{"formula": "amorphous SiO2 with 4.1 OH per nm²", "case": "Si atom (in C6H15O3Si; bonded to 3 O, and to O of the surface) of the adsorbed product of the step O-H* + Si(OEt)4 → O-Si(OEt)3* + EtOH, coverage 0.69 per nm²", "xc": "r2SCAN ΔSCF on r2SCAN+rVV10 geometries", "remark": "not checked against measurements; one small patch, and a learned potential made the glass; the surface is metastable, as it has a lower form; the product may have lower forms", "core-level Si 2p3/2 binding-energy shift (relative to Si bonded to 4 O in gaseous Si(OEt)4) [eV]": 0.56, "initial-state part of the Si 2p3/2 shift (relative to Si bonded to 4 O in gaseous Si(OEt)4) [eV]": 1.13, "final-state (screening) part of the Si 2p3/2 shift (relative to Si bonded to 4 O in gaseous Si(OEt)4) [eV]": -0.57}
{"formula": "pristine α-Al₂O₃(0001)", "case": "Si atom (bonded to 3 Cl and Si; one of 2 alike) of intact adsorbed Si2Cl6, at a coverage of 0.73/nm²", "xc": "PBEsol ΔSCF on r2SCAN+rVV10 geometries", "remark": "not checked against measurements; at best metastable, as a reacted form is lower", "core-level Si 2p3/2 binding-energy shift (relative to Si bonded to 3 Cl and Si in gaseous Si2Cl6) [eV]": -0.09}